Computed values

Q: What does RPBE give for the (112) face of tetragonal Fe₂MnCoN₄ (space group I4̄2m) (remark: relaxed again to a volume 8% smaller than its try's)?
A: The adsorption energy of H by RPBE is -0.47 eV, the adsorption energy of O by RPBE is 0.78 eV and the adsorption energy of H less that of O by RPBE is -1.25 eV.

Task: estimate the RPBE result for the (0001) surface of NpHg2Cd2 (space group R-3m).
Answer: adsorption energy of H by RPBE 0.26 eV, adsorption energy of CO by RPBE -0.69 eV and adsorption energy of H less that of CO by RPBE 0.94 eV